ωB97M-V/SMD//B3LYP-D4 with no outer waters predicts that [VO(H₃SiO₄)(H₂O)₄]+ (solvent: water) (distorted octahedral, doublet, ligand bound by 1 O, protonated at O ×3; ligand, in any protonation state: silicate) has a highest occupied MO energy of -9.964 eV, an E_LUMO (possibly a diffuse state) of 0.255 eV, an implicit solvation energy of -374.5 kJ mol⁻¹ and an electric dipole moment with respect to the center of mass of 15.05 D.
rev-vdW-DF2//r2SCAN+rVV10 gives the removal of one surface atom as SiF3(g) on initially bare Si(111), with adatoms and rest atoms (2×2), after adsorbing 15.6 F per nm² (1.53 nm² cell) (remark: not checked against measurements; a rebuilt layer, which a real surface needn't reach; an upper bound) a removal energy of the most easily removed site found, with surface species providing any ligands of 2.98 eV.
rev-vdW-DF2 gives an ordered monolayer of the phosphonic acid C18H39O3P (R-PO(OH)2 → RPO3H* + ½ H2, R = octadecyl) on pristine tetragonal W₂N (001), isostructural with β-Mo₂N (3.64 molecules/nm², 2 per cell) (remark: this kind of calculation missed its lab check; such changes were mostly too negative) a ΔWF upon coating of -1.95 eV.
ωB97M-V//ωB97X-D3(BJ) predicts that the dissociation of Mn(SiH₃)(CO)₅⁺ into Mn(CO)₅ and SiH₃⁺ in the gas phase (remark: not checked against measurements; the double hybrid and the other functionals disagree) has a dissociation energy at 0 K of 2.32 eV.
HISS gives a regular germanium-germanium bond close to the Ge(001)/nitrided GeO₂ interface (1.1 Å into the Ge from interface 2, total charge 0, reaction: among the atoms of Ge-Ge + NH3, a step that breaks Ge-N, Ge-Ge and N-H and forms Ge-H, Ge-H, Ge-O and Ge-N) (remark: one path at one site in one model; an end point may not be fully relaxed; the path dips below its start; not checked against measurements) a relative energy of the initial state (zero: separated neutral site and NH₃ gas molecule) of 0.73 eV.
DFT (PBEsol) gives a 5-atom indium cluster on the bare (001) face of β-Mo₂N (lowest in energy among the flat-lying isomers) a minimum In-In interatomic distance in the cluster of 3.07 angstrom, a d_min to surface N of 2.50 angstrom, a Bader net charge on the supported cluster (positive = electron-deficient) of 0.06 e, a net spin magnetisation of the cluster by Hirshfeld partitioning of 0.0 μ_B and a cluster–support adhesion energy, E_adh (gas-phase cluster fixed in the adsorbed geometry as reference, positive for binding) of 10.22 eV.
r2SCAN+rVV10 gives a w-AlN(0001) parallel-plate capacitor (RuAl(110) plates, shorted, V = 0) (8 cation planes thick, CsCl-type RuAl strained to fit the film, abrupt single-domain model, polarized from bottom to top, with one N vacancy in the outermost layer at the top interface, one per 83 Å², neutral cell) (remark: not checked against measurements; the electrode is strained by up to 6.2%; an electrode reconstructed) a defect formation energy of the vacancy (chemical potential from N₂ at 0 K, no correction applied) of 3.11 eV, a ΔN_e (Bader, defect to bottom electrode's own atoms) of 0.11 and an electron donation from the defect to the top electrode (TE) atoms by Bader partitioning of 1.06.
rev-vdW-DF2 gives Ni(cyclo[CCHCHCHCH])(NO) adsorbed on Ni-terminated δ-Ni2Si(100) (axes b < a < c) precovered with 15.3 Si per nm² (1.05 nm² cell) (remark: this method missed its lab check on clean surfaces; the surface itself rearranges; an adsorbed state may be short-lived) an energy of formation from Ni(s), CH₄(g), NH₃(g), H₂O(g) and H₂(g) of 6.68 eV.
r2SCAN+rVV10//rev-vdW-DF2 predicts that bond scission in Co(CO)₃(NO)* to give Co(CO)₂(NO)* and CO* on Si-terminated CoSi₂(111) with a pre-existing Cl adlayer of 8.1 atoms per nm² (A = 1.12 nm²) (remark: the same calculation in rev-vdW-DF2 missed its lab check on clean surfaces' barriers; the surface itself rearranges; the clean surface's value is doubtful) has a transition-state energy relative to that on the clean surface, both referenced to the gas phase of 1.26 eV.
RPBE//r2SCAN+rVV10 predicts that the reaction O-H* + O-TaCl4* → (O)2TaCl3* + HCl (later ligand exchange; following O-H* + TaCl5 → O-TaCl4* + HCl; the grafted Ta is bonded to one O of the surface; one surface proton has also moved) on amorphous Ta₂O₅ with 4.7 OH groups per square nanometer (surface supercell of 1.27 nm²) (remark: r2SCAN+rVV10 missed its lab check on barriers; may be largely strain; one patch of a glass that a learned potential made) has a reaction barrier of 0.80 eV and a barrier for the back reaction of the adsorbed products of 0.30 eV.
RPBE on r2SCAN geometries gives solute Hf atoms in tetragonal Al3 Ru2 (I4/mmm) (chemical potentials bounded by the elemental phases or spontaneous vacancy formation, competing compounds not considered) (remark: the same calculation in r2SCAN missed its lab check; this route is in doubt) an equilibrium activation energy for diffusion by the Ru vacancy mechanism, relative to its most stable site (Ru-rich limit) of 7.79 eV, an equilibrium E_a for Al-vacancy-assisted diffusion from the ground-state site, Ru-rich of 3.06 eV, an equilibrium E_a for Ru-vacancy-assisted diffusion from the ground-state site, Al-rich of 3.30 eV and an equilibrium activation energy for diffusion by the Al vacancy mechanism, relative to its most stable site (Al-rich limit) of 4.18 eV.
DD-PBE0 on HSE06 geometries gives the Zr-vacancy pair (Zr_La–Vac_O) in hexagonal La₂O₃ (charge +2, spin 1/2, on the O site with 4 La at a mean 2.39 Å, about C3v symmetry, nucleus: La with 7 O at 2.35 to 2.79 Å, 3.72 Å from the atom with the most spin) a Voronoi spin population of the atom of 0.030 electrons.